Simulation summary

gas-phase reaction MoCl2(NH2)3 → MoCl(NH2)3 + Cl; PBE0-D3(BJ); Mo-Cl internuclear distance to the outgoing ligand in the undissociated reactant 2.335 Å; overall Wiberg-Mayer bond order between the leaving ligand and the rest of the complex 0.73; k_rel (relaxed force constant) of the bond undergoing dissociation 178 N/m; QTAIM charge of the leaving ligand in the reactant -0.58 e; electronic bond dissociation energy without fragment relaxation 390 kJ/mol